Computed values

We ran rev-vdW-DF2 on TiF4 (Pnma) (remark: not checked against measurements; has imaginary modes) and found that its ΔfG at T = 200 °C, harmonic, referenced to Ti(s) + F2(g) at p(F2) = 1 bar is -3.129 eV per atom, its ΔfG at T = 300 °C, harmonic, referenced to Ti(s) + F2(g) at p(F2) = 1 bar is -3.067 eV per atom and its ΔfG at T = 400 °C, harmonic, referenced to Ti(s) + F2(g) at p(F2) = 1 bar is -3.007 eV per atom.
When Al(CH3)2ClI* + ScI2* → Al(CH3)ClI* + Sc(CH3)I2* on Al3Sc(111) (Al/Sc termination) is calculated with rev-vdW-DF2 (remark: this method puts whole depositions too far uphill), the reaction energy at infinite separation of the adsorbed species is -0.58 eV.
We ran PBEsol on rescaled r2SCAN geometries on a freestanding 0.61-nm-thick (110)-oriented thin film of Ni-Al compound NiAl (No. 221) (slab of 3 atomic layers, ordered H adlayer (8.6 atoms/nm²) on the top surface) (remark: this method missed its lab check on elements' work functions) and found that its mean work function φ (upper and lower surfaces) is 4.64 eV.
We ran HSE06 ΔSCF on r2SCAN+rVV10 geometries on an O atom (bonded to C and Al) of gaseous isopropoxodimethylaluminium (AlMe2(OiPr)) (molecule in isolation) (remark: its lab check passed, but lacked some of these elements) and found that its vacuum-referenced O 1s core-level binding energy calibrated against one experimental peak is 536.75 eV and its shift in O 1s core ionisation energy relative to oxygen attached to 2 H in H2O gas is -3.15 eV.
When the gas-phase dissociative ionization e⁻ + LaCl2(NMe2) → LaCl(NMe2) + Cl⁺ + 2 e⁻ is calculated with B2GP-PLYP-D3(BJ)//ωB97X-D3(BJ) (remark: not checked against measurements), the thermodynamic energy threshold E_thr at 0 K is 18.24 eV.
When (benzene)(1,3-cyclohexadiene)ruthenium adsorbed on bare W(110) (adsorbed without dissociation, 0.88/nm²) is calculated with vdW-DF2 (remark: partly dissociated, with a bond stretched by over 18%), the shortest bond from adsorbate Ru to surface W is 2.68 angstrom.
When the Ti(NH)I3* fragmentation step giving TiI3* + NH* on a TiN(100) slab with an N/Ti mixed termination is calculated with harmonic transition-state theory on r2SCAN+rVV10//rev-vdW-DF2 (remark: the same calculation in rev-vdW-DF2 missed its lab check on barriers), the decadic logarithm of the forward rate coefficient in s⁻¹ at 200 °C is -15.9, the decadic logarithm of the forward rate coefficient in s⁻¹ at 300 °C is -10.8, the decadic logarithm of the forward rate coefficient in s⁻¹ at 400 °C is -7.2 and the log10 of the reverse rate constant in s⁻¹ at 300 °C, per site at unit coverages is 5.2.
When the reaction Si-O + HCl → Si-Cl + H-O of one molecule with one Si-O bond in porous low-k organosilicate glass (SiCOH) with two methyl groups per three Si atoms (simulated as Si27C18O45H54) (after reaction at a typical Si–O bond with length 1.62 Å and Si–O–Si angle 150°, attacked Si initially having 3 O and 1 C neighbors, leaving O having 2 Si) is calculated with r2SCAN+rVV10 (remark: the glass is a bond-switching model), the attacked-Si Bader charge is 3.07 e, the Bader charge q(O) of the leaving atom is -1.50 e, the Bader charge q of the Cl from the incoming molecule is -0.77 e and the Bader charge of the transferred hydrogen is 0.67 e.